* gaseous AuMe(CO)⁺, doublet, cation of: carbonyl(methyl)gold: ωB97X-D3(BJ) Hirshfeld charge on the Au atom 0.56 e, Hirshfeld charge on the methyl ligand 0.21 e, Hirshfeld charge on the carbonyl ligand 0.23 e, Hirshfeld spin population on the Au atom 0.42, Hirshfeld spin population on the methyl ligand 0.56, Hirshfeld spin population on the carbonyl ligand 0.01
* gaseous AuMe(PMe3)⁺, doublet, cation of: methyl(trimethylphosphine)gold: ωB97X-D3(BJ) Hirshfeld charge on the Au atom 0.26 e, Hirshfeld charge on the methyl ligand 0.19 e, Hirshfeld charge on the trimethylphosphine ligand 0.55 e, Hirshfeld spin population on the Au atom 0.23, Hirshfeld spin population on the methyl ligand 0.68, Hirshfeld spin population on the trimethylphosphine ligand 0.09
* gaseous AuI2⁻, singlet, anion of: gold diiodide: ωB97X-D3(BJ) Hirshfeld charge on the Au atom -0.03 e, Hirshfeld charge on each I atom -0.48 e
* gaseous AuF2, name: gold difluoride: ωB97X-D3(BJ) Hirshfeld charge on the Au atom 0.60 e, Hirshfeld charge on each F atom -0.30 e, Hirshfeld spin population on the Au atom 0.69, Hirshfeld spin population on each F atom 0.15
* gaseous AuMe(C2H4)⁺, doublet, cation of: (ethylene)(methyl)gold: ωB97X-D3(BJ) Hirshfeld charge on the Au atom 0.54 e, Hirshfeld charge on the methyl ligand 0.18 e, Hirshfeld charge on the ethylene ligand 0.28 e, Hirshfeld spin population on the Au atom 0.38, Hirshfeld spin population on the methyl ligand 0.56, Hirshfeld spin population on the ethylene ligand 0.06